First-principles data

Formula & Case & Theory & Remark & Energy of the transition state less that on the clean surface, both relative to the gas [eV] \\
\hline
reaction Rh(CH2CHCHCH2)(Cp)* + O* → Rh(Cp)* + CH2CHCHCH2O* on Rh(211) precovered with 7.9 O per nm² & 1.78 nm² cell & r²SCAN+rVV10//rev-vdW-DF2 & the same calculation in rev-vdW-DF2 missed its lab check on clean surfaces' barriers; the layer rearranges into a higher form than its reference, and a lower one may exist; the clean surface's value is doubtful; the slab's lower magnetic state isn't used; the clean surface's cell may differ in width & 3.21 \\
Si$_{3}$H$_{8}$* dissociation into SiH$_{3}$SiH$_{2}$SiH$_{2}$* and H* on the Si-terminated (112) surface of tetragonal WSi$_{2}$ with 12.9 preadsorbed O atoms per nm² & 1.24 nm² cell & rev-vdW-DF2 & this method missed its lab check on clean surfaces' barriers; the surface itself rearranges; may include a further rebuilding of the surface; it binds differently on the clean surface & 0.74 \\